Computed values

gas-phase DEA reaction SbH2(NH2) + e⁻ → SbH(NH2) + H⁻ by CCSD(T)//ωB97X-D3(BJ) (remark: not checked against measurements) => thermochemical threshold E_th(0 K) 1.98 eV
the gas-phase dissociative electron attachment e⁻ + Mo(OH)2 → Mo(OH)⁻ + OH by r²SCAN-D4//ωB97X-D3(BJ) (remark: not checked against measurements) => thermochemical threshold E_th(0 K) 3.70 eV
the gas-phase dissociative ionization e⁻ + GeHEt → GeH + C2H5⁺ + 2 e⁻ by PBE0-D3(BJ)//ωB97X-D3(BJ) (remark: not checked against measurements) => thermochemical threshold E_th(0 K) 10.63 eV
gas-phase dissociative electron attachment e⁻ + AlCpH → AlCp + H⁻ by CCSD(T)//ωB97X-D3(BJ) (remark: not checked against measurements) => thermochemical threshold E_th(0 K) 0.41 eV
gas-phase dissociative ionization e⁻ + WMe6 → WMe5 + CH3⁺ + 2 e⁻ by r²SCAN-D4//ωB97X-D3(BJ) (remark: not checked against measurements) => thermochemical threshold E_th(0 K) 11.53 eV
gas-phase DEA reaction CF2Br + e⁻ → CF2 + Br⁻ by PBE0-D3(BJ)//ωB97X-D3(BJ) (remark: not checked against measurements) => thermochemical threshold E_th(0 K) -1.53 eV
the gas-phase dissociative electron attachment e⁻ + Ir(iPr-amd)(CO)2 → Ir(CO)2⁻ + iPr-amd, iPr-amd: N,N'-diisopropylacetamidinato by PBE0-D3(BJ)//ωB97X-D3(BJ) (remark: not checked against measurements) => thermochemical threshold E_th(0 K) 2.46 eV
gas-phase dissociative ionization e⁻ + BBr3(SMe2) → BBr2(SMe2)⁺ + Br + 2 e⁻ by B2GP-PLYP-D3(BJ)//ωB97X-D3(BJ) (remark: not checked against measurements) => thermochemical threshold E_th(0 K) 9.52 eV
gas-phase DEA reaction CFBrI2 + e⁻ → CFI2 + Br⁻ by PBE0-D3(BJ)//ωB97X-D3(BJ) (remark: not checked against measurements) => thermochemical threshold E_th(0 K) -0.89 eV
gas-phase dissociative electron attachment e⁻ + GeMe → Ge⁻ + CH3 by CCSD(T)//ωB97X-D3(BJ) (remark: not checked against measurements) => thermochemical threshold E_th(0 K) 1.28 eV
gas-phase reaction e + SiCl2BrI → SiCl2Br + I⁺ + 2e by B2GP-PLYP-D3(BJ)//ωB97X-D3(BJ) (remark: not checked against measurements) => thermochemical threshold E_th(0 K) 13.30 eV
reaction SnF(NH2)3(g) + e⁻ → SnF(NH2)2⁺(g) + NH2⁻(g) + e⁻ by B2GP-PLYP-D3(BJ)//ωB97X-D3(BJ) (remark: not checked against measurements) => thermochemical threshold E_th(0 K) 9.99 eV
the gas-phase ion-pair formation e⁻ + SiCl2Br → SiClBr⁺ + Cl⁻ + e⁻ by PBE0-D3(BJ)//ωB97X-D3(BJ) (remark: not checked against measurements) => thermochemical threshold E_th(0 K) 8.75 eV
gas-phase ion-pair dissociation e⁻ + CF3OO → CF3O⁻ + O⁺ + e⁻, parent molecule: trifluoromethylperoxyl radical by r²SCAN-D4//ωB97X-D3(BJ) (remark: not checked against measurements) => thermochemical threshold E_th(0 K) 12.02 eV
the gas-phase dissociative ionization e⁻ + Mo(EtCp)2 → Mo(EtCp) + EtCp⁺ + 2 e⁻ by r²SCAN-D4//ωB97X-D3(BJ) (remark: not checked against measurements; a ground state's spin is unsure) => thermochemical threshold E_th(0 K) 12.93 eV
the gas-phase ion-pair formation e⁻ + MoOCl(NH2) → MoO(NH2)⁺ + Cl⁻ + e⁻ by ωB97M-V//ωB97X-D3(BJ) (remark: not checked against measurements; a ground state's spin is unsure) => thermochemical threshold E_th(0 K) 8.41 eV
gas-phase DEA reaction IrO2F + e⁻ → IrO2⁻ + F by PBE0-D3(BJ)//ωB97X-D3(BJ) (remark: not checked against measurements) => thermochemical threshold E_th(0 K) 0.55 eV
gas-phase DEA reaction RhF(NH2) + e⁻ → Rh(NH2)⁻ + F by B2GP-PLYP-D3(BJ)//ωB97X-D3(BJ) (remark: not checked against measurements; a ground state's spin is unsure) => thermochemical threshold E_th(0 K) 3.50 eV
gas-phase dissociative ionization e⁻ + GaMe(SMe) → GaMe + SMe⁺ + 2 e⁻ by PBE0-D3(BJ)//ωB97X-D3(BJ) (remark: not checked against measurements) => thermochemical threshold E_th(0 K) 11.01 eV
reaction CoH(CO)4(g) + e⁻ → CoH(CO)3⁻(g) + CO⁺(g) + e⁻ by r²SCAN-D4//ωB97X-D3(BJ) (remark: not checked against measurements; the double hybrid and the other functionals disagree) => thermochemical threshold E_th(0 K) 13.57 eV
gas-phase DEA reaction MgClI + e⁻ → MgCl + I⁻ by CCSD(T)//ωB97X-D3(BJ) (remark: not checked against measurements) => thermochemical threshold E_th(0 K) 0.43 eV
gas-phase dissociative electron attachment e⁻ + Hf(MeCp)Me(OMe) → Hf(MeCp)Me + OCH3⁻ by B2GP-PLYP-D3(BJ)//ωB97X-D3(BJ) (remark: not checked against measurements) => thermochemical threshold E_th(0 K) 3.89 eV
gas-phase dissociative ionization e⁻ + Hguan → (CH3)2CHNHC(N(CH3)2)NC(CH3)2 + H⁺ + 2 e⁻, parent molecule: N,N'-diisopropyl-N'',N''-dimethylguanidine by ωB97M-V//ωB97X-D3(BJ) => thermochemical threshold E_th(0 K) 17.21 eV
gas-phase dissociative electron attachment e⁻ + SiMeI → SiMe + I⁻ by B2GP-PLYP-D3(BJ)//ωB97X-D3(BJ) (remark: not checked against measurements) => thermochemical threshold E_th(0 K) 0.15 eV